DFT results

| crystal | space group | system | theory | remark | result |
|---|---|---|---|---|---|
| the reaction C6H6* → cyclo[CCHCHCHCHCH]* + H* on Si-terminated C49-TiSi2(021) (axes a < c < b) | - | - | rev-vdW-DF2 | this method missed its lab check | forward activation barrier from the adsorbed reactant 1.11 eV; E$_{TS}$ − E(gas-phase reactant) 0.62 eV |
| gas-phase reaction PtO(OH)$_2$⁻ → PtO(OH) + OH⁻ | - | - | ωB97M-V//ωB97X-D3(BJ) | not checked against measurements | D(0 K) 3.27 eV |
| Ru(0001) (clean surface) | - | reaction Hf(NMe2)4 → C8H23HfN4* + H* (by C-H scission; Hf(NMe2)4 = tetrakis(dimethylamido)hafnium) at a full inhibitor layer of iodoethane (bound by EtI → C2H4* + I* + ½ H2; 2.5 per nm²), less one molecule per cell,, surface cell area 1.57 nm², p = 10 Pa | transition-state theory on rev-vdW-DF2//r2SCAN+rVV10 | not checked against measurements; the inhibitors move aside, over an unknown barrier; with estimated vibrations | Arrhenius E$_a$ of the reaction from the adsorbed state at 250 °C 0.25 eV; lg(k/s⁻¹) for the reaction starting from the adsorbed state, 250 °C 10.7; base-10 logarithm of the reactive sticking coefficient, 250 °C -5.4 |
| diffusion of the Co self-interstitial along the Σ9 (221)[1-10] symmetric tilt grain boundary in fluorite CoSi2 | - | - | RPBE | not checked against measurements | ΔE$_{seg}$ (reference: same defect in bulk CoSi$_2$, negative = segregation favored) -0.05 eV |
| missing O atom near the interface of amorphous ZrO$_2$ with amorphous Al$_2$O$_3$ | - | z = 0.6 Å into a-ZrO$_2$ (z = 0 at interface 2), bonding neighbors: 1 Al, 3 Zr | HISS | one site in one model; a metastable level in HSE06; the same calculation in HSE06 missed its lab check | defect level (+1/0) above E$_V$ of a-ZrO$_2$ 4.11 eV |
| an isolated pair of neutral Tc and Tl atoms | - | lowest electronic state found, relative to the separate atoms | scalar-relativistic MP2 | not checked against measurements; lacks spin-orbit coupling, which matters here | V(r = 1.1 Å) 183.5 eV; V(r = 1.2 Å) 120.6 eV; V(r = 1.3 Å) 79.75 eV; V(r = 1.4 Å) 52.81 eV; V(r = 1.5 Å) 34.99 eV; V(r = 1.6 Å) 23.17 eV |
| polar orthorhombic (Pca21) Hf0.5Zr0.5O2 with Al on 6.25% of the cation sites and compensating vacancies on 1.56% of the O sites | - | (111) film at +2% biaxial strain, one quasi-random Hf15Zr15Al2O63 cell, single domain, axis 1 the long one and 3 along the polarization as counted from fluorite | r2SCAN+rVV10 | not checked against measurements | e33 piezoelectric coefficient -1.22 C/m²; e31 piezoelectric coefficient -1.68 C/m²; e32 piezoelectric coefficient -1.43 C/m²; e15 piezoelectric coefficient 0.04 C/m²; e24 piezoelectric coefficient 0.91 C/m² |
| W(110) (clean surface) | - | (diisopropylamino)silane adsorbed on a full inhibitor layer of aniline (bound by aniline → C6H6N* + ½ H2; 2.0 per nm²), surface cell area 1.48 nm² | transition-state theory on optB88-vdW//r2SCAN+rVV10 | not checked against measurements; with estimated vibrations | Arrhenius E$_a$ for molecular desorption at 250 °C 3.09 eV; log10 of the molecular desorption rate constant in s⁻¹ at 150 °C -18.1; log10 of the molecular desorption rate constant in s⁻¹ at 250 °C -11.1; log10 of the molecular desorption rate constant in s⁻¹ at 350 °C -6.3 |
| MoF$_2$* + H* → MoF* + HF* on Si-terminated Mo$_3$Si(110) | - | - | r2SCAN+rVV10//rev-vdW-DF2 | the same calculation in rev-vdW-DF2 missed its lab check; the saddle is only one stage's, and another may be higher; DFT didn't follow the whole path | transition-state energy relative to the separately adsorbed reactants 1.31 eV |
| AlN | P63mc | Te on N's site at the I1 stacking fault on (0001), charge +1 | r2SCAN | - | Q$_{Bader}$(Te), site nearest the fault plane -1.60 e; nearest-neighbour distance of Te at the site closest to the fault plane 2.401 Å; tellurium Bader net charge away from the fault (bulk-like site) -1.61 e; d$_{NN}$(Te) far from the fault 2.398 Å |
| Cl interstitial in amorphous In-Zn-O (In:Zn = 5:1) | - | site-averaged, E$_F$ at the CBM, relative to ½Cl$_2$ | DD-PBE0 | a learned potential made the glass; not checked against measurements | defect formation energy, q = -1 -0.70 eV |
| the reaction star-C4* → CCC* + C* on Al-terminated θ-CuAl2(001) | - | star-C4: three bare carbon atoms around a fourth | r2SCAN+rVV10//rev-vdW-DF2 | not checked against measurements; the surface itself rearranges | reaction energy for separately adsorbed reactants and products -1.02 eV |
| Ti substituting for Ni at the Σ5 (310)[001] symmetric tilt grain boundary in CsCl-type NiAl | - | 1.29 solute atoms per nm² | r2SCAN + Landauer transport | this method missed its lab check on pure metals' clean boundaries; what a magnetic solute adds depends strongly on the functional; the functionals differ on the solute's moment; may not be converged | excess specific resistance relative to the clean boundary 0.347 fΩ m²; Sharvin-corrected specific resistance 0.921 fΩ m²; mean reflection coefficient for electrons 48.0 %; Landauer G/A 0.5206 ×10¹⁵ S/m² |
| a-HfO$_2$ (6.7 OH/nm²) | - | reaction O-[C3H9Si]* + HfCp2Cl2 → O-Hf(C5H5)2Cl* + [C3H9Si]Cl (HfCp2Cl2 = dichlorobis(cyclopentadienyl)hafnium) at a full inhibitor layer of (dimethylamino)trimethylsilane (bound by SiMe3(NMe2) + H* → SiC3H9* + C2H7N; 2.5 per nm²), surface cell area 1.19 nm² | r2SCAN+rVV10 | not checked against measurements; one patch of a glass that a learned potential made | ΔE$_r$ for non-interacting reactants going to non-interacting products 0.17 eV |
| non-crystalline Si$_3$N$_4$ with 4.3 surface NH$_2$ and 4.3 surface NH per square nanometer | - | MoO2Cl2 adsorbed on a full inhibitor layer of CF3C2H4SH (bound by CF3C2H4SH + NH2* → C3H4SF3* + NH3; 3.4 per nm²), surface cell area 1.16 nm², p = 10 Pa | transition-state theory on optB88-vdW//r2SCAN+rVV10 | not checked against measurements; one patch of a glass that a learned potential made; the slab has a lower form; with estimated vibrations | common logarithm of the fraction of sites occupied by the intact molecule at equilibrium at 400 °C, disregarding reactions -8.5 |
| ordered Hf$_{0.5}$Zr$_{0.5}$O$_2$ | Pc, no. 7 | copper substituting for hafnium, polar orthorhombic phase, Hf and Zr in alternate (001) planes, charge 0, spin 3/2, about C1 symmetry, nucleus: O with 1 Cu at 2.03 Å, 1 Hf at 2.36 Å and 1 Zr at 2.37 Å, 2.03 Å from the atom with the most spin | r2SCAN on HSE06 geometries | a lower, rearranged state exists; in a test radical the isotropic part was over 25% off the all-electron value | isotropic hyperfine interaction with the oxygen-17 nucleus -47.9 MHz; b(¹⁷O) in A∥ = a + 2b -37.0 MHz |